| formula | space group | theory | density [g/cm³] | energy above competing phases [meV/atom] | cohesive energy [eV/atom] | experiment |
|---|---|---|---|---|---|---|
| 2H-SnS2 | P-3m1 | r2SCAN+rVV10 | 4.39 | -86 | 3.73 | density 4.5 g/cm³ (hexagonal), cohesive energy 3.49 eV per atom (heats of formation) |